Simulation summary

Compound	System	Theory	Remark	ε(+5/+4) above E$_V$ of bixbyite In$_2$O$_3$ [eV]
an O vacancy with added N near the interface of amorphous Al2O3 on bixbyite In2O3(001)	1.2 Å into the amorphous Al2O3 from interface 1	HSE	one site in one model; the passivant doesn't stay bonded at the defect; includes a wider rearrangement of the stack; this method missed its lab check	1.29